Simulation summary

Q: What does RPBE give for the (121) surface of ScPtAu8 (P4/m) (remark: on (121), next to Au and Sc)?
A: The RPBE energy barrier for O2 dissociation from the molecularly adsorbed state is 0.40 eV and the DFT-RPBE energy of side-by-side O2 dissociation products is -3.35 eV.

Task: estimate the RPBE result for the (102) surface plane of CoPdPt2 (P4/mmm) (remark: on (102), next to Co and Pt).
Answer: RPBE energy barrier for O2 dissociation from the molecularly adsorbed state 0.10 eV and DFT-RPBE energy of side-by-side O2 dissociation products -2.44 eV